DFT results

1. hydrogen-terminated Ge(110) surface, reaction Si(SiH3)4(g) + H* → Si(SiH3)3* + SiH4(g) (exchange with a surface group; the two bonds swap partners) at a surface Ge atom, surface cell area 1.36 nm²: rev-vdW-DF2//r2SCAN+rVV10 (remark: not checked against measurements) adsorption energy before reaction (negative if bound) -0.37 eV, reaction energy (from the separated reactants to the separated products) -0.45 eV